First-principles data

formula & case & functional & remark & shortest O–Hf bond [Å] & maximum bond distance r$_{max}$(O–Hf) [Å] & O–Zr bond length to the adsorbate [Å] \\
\hline
hydroxylated m-HfO$_{2}$($\bar{1}$11) with terminal and bridging OH coverages of 2.3 and 2.3 nm⁻² & surface O atom (bonded to 2 Hf, and to Zr of the adsorbate; 0.7 Å below the adsorbate-free surface's top heavy atom) beside the adsorbed product of the step O-H* + O-Zr(NMe2)3* → (O)2Zr(NMe2)2* + HNMe2 (earlier: Zr(NMe2)4 binds at O-H and loses NMe2 as HNMe2), adsorbed at an areal density of 0.76/nm² & r2SCAN+rVV10 & the product may have lower forms & 2.03 & 2.15 & 2.07 \\